GGA-PBEsol gives a neutral Rh vacancy in Fe2RhNi9 (P4/mmm) (48-atom cell, from the pure elements) a formation energy of 1.20 eV.

PET-OMat-S (machine-learned potential) gives a neutral vacancy on the Bi sublattice in BiNiLa (F$\bar{4}$3m, No. 216) (pure-element reservoirs, 24-atom supercell) a formation energy of 3.03 eV.

HSE gives a neutral Ga-on-Sc antisite defect in GaIn$_3$Sc$_2$N$_6$ (C2/m, No. 12) (pure-element reservoirs, 36-atom supercell) (remark: doubtful: it includes the strain energy of another functional's geometry) a formation energy of 4.06 eV.

PET-OMat-S (machine-learned potential) gives a neutral vacancy on the Ag sublattice in GaAgGeSe$_4$ (I$\bar{4}$, No. 82) (pure-element reservoirs, 56-atom supercell) a formation energy of 0.62 eV.

mBEEF predicts that a neutral Li interstitial defect in double perovskite NbCoSr$_2$O$_6$ (Fm$\bar{3}$m, No. 225) (pure-element reservoirs, 40-atom supercell) (remark: doubtful: it includes the strain energy of another functional's geometry) has a formation energy of 4.40 eV.

GGA-PBEsol gives neutral interstitial Br in NbCs$_2$Br$_2$I$_4$ (I4/mmm, No. 139) (pure-element reservoirs, 36-atom supercell) a formation energy of -0.09 eV.

GGA-PBEsol gives a neutral Mo vacancy (site 1 of 4) in Mo4C3 (R3m) (28-atom cell, Mo-rich) a formation energy of 2.94 eV.

LDA gives a neutral vacancy on the Se sublattice in NbSiSe (P4/nmm, No. 129) (pure-element reservoirs, 48-atom supercell) (remark: doubtful: it includes the strain energy of another functional's geometry) a formation energy of 3.10 eV.